First-principles data

Compound; Symmetry; System; Method; Remark; Result; measured
C2H4S2; Pna21; +1.5% shear strain between [010] and [100]; HSE06+D3; doubtful: the cell may not be fully relaxed; average electron effective mass 2.41 m_e; -
LaLiCdAs2; P3m1; +1.5% isotropic strain within the (0001) plane; hybrid DFT (HSE06); -; calculated energy band gap 1.41 eV; -
tetragonal HfO2; -; -; HSE06+BSE; -; BSE refractive index at 589 nm 2.299; HfO2 (phase not stated): refractive index = 1.95 (infrared)
CO2; Pbcn; 2 GPa; DFT (LDA); -; average electron effective mass 0.75 m_e; -
Si5Ge4Sn; Imm2; -; SCAN; doubtful: it includes the strain energy of another functional's geometry; E_f 0.07 eV per atom; -
PtAlIn; P4/nmm; -; r²SCAN-L; -; volume 19.7 Å^3/atom; -
BaSr2MgTe4; Imma; -; SevenNet-l3i5 (machine-learned potential); -; E_f -1.47 eV per atom; -
spinel Ni2GeO4; -; -; PBEsol+SOC; -; magnetic moment 0.57 Bohr magnetons per atom; -
Al3PAs2; Immm; -; r²SCAN+D4; -; volume 17.2 Å^3/atom; -
MgIn2HfO6; R-3; fixed MgLa2HfO6 cell; DFT (r2SCAN); -; "C33 160.7 GPa; C44 56.82 GPa; Poisson's ratio (Voigt–Reuss–Hill average) 0.255; longitudinal wave velocity of the polycrystalline aggregate 5.084 km s⁻¹; shear sound speed (polycrystalline) 2.914 km s⁻¹; Debye temperature from elastic wave velocities 410.1 K"; -
Y4N2STe2; C2/m; +0.8% uniaxial strain along [001]; hybrid DFT (HSE06); -; "a-axis lattice constant 13.88 angstrom; lattice parameter b 4.003 angstrom; length of lattice vector c 10.47 angstrom; theoretical density 5.130 g/cm^3; mean NN distance 2.431 angstrom; shortest Y–neighbor distance in the first coordination shell 2.132 angstrom"; -
InAlBSb3; Cc; -; DFT-PBEsol; -; calculated energy band gap 0.00 eV; -
Cs2CoSeSF; Cm; +1% [11-20] uniaxial strain; hybrid DFT (HSE06); -; volume 23.4 Å^3/atom; -
Sr2Ni2CP2; C2/m; -; MACE-MPA-0 (machine-learned potential); -; E_f -0.50 eV per atom; -
AuCuBi2O2Se2; P-4m2; -; DFT-PBEsol; -; volume 17.7 Å^3/atom; -
Ta5Cr; P-3m1; -; MACE-MPA-0 (machine-learned potential); -; "C44 57.74 GPa; Poisson's ratio (Voigt–Reuss–Hill average) 0.391; longitudinal wave velocity of the polycrystalline aggregate 4.197 km s⁻¹; shear sound speed (polycrystalline) 1.777 km s⁻¹; Debye temperature from elastic wave velocities 232.6 K"; -